LaCrO3 (Pnma) by DFT-PBE (remark: not the ground state) => lowest zone-center optical phonon frequency (negative if imaginary) 82.79 1/cm